DFT results

Pb4Se3S (Pm-3m) by LDA → volume 27 A^3/atom
BaSrCa<sub>2</sub>Ni<sub>4</sub>Si<sub>4</sub> (I4mm) by HSE06 → volume 22 A^3/atom
Sn<sub>5</sub>GeSi<sub>3</sub>C (Cm) by SOGGA → volume 24 A^3/atom
LaPdCuZn (R3m) by PET-OMat-S (machine-learned potential) → volume 20 A^3/atom